optB86b-vdW gives Li2HfN2 (space group P-3m1) a ΔE_f of -1.33 eV/atom. r²SCAN predicts that Li2MgSiS4 (space group I-4) has a ΔE_f of -1.34 eV/atom. r²SCAN predicts that Sr2NH (space group R-3m, no. 166) has a ΔE_f of -0.77 eV/atom. r²SCAN predicts that GdMnOsH6 (space group F-43m, no. 216) has a ΔE_f of -0.34 eV/atom. PBE gives Ti2Au2Cd5 (space group I4/mmm, no. 139) a ΔE_f of -0.19 eV/atom. r²SCAN gives TlAg5Te4 (space group I-4m2, no. 119) (no spin) a ΔE_f of -0.10 eV/atom. r2SCAN+rVV10 predicts that CsCrBr3 (space group C2/c, no. 15) has a ΔE_f of -1.47 eV/atom. r²SCAN predicts that NaSn2 (space group P4/nmm, no. 129) has a ΔE_f of -0.12 eV/atom. Experiment gives NaSn2 (phase not stated) a formation enthalpy of -20 kcal/mol (298 K).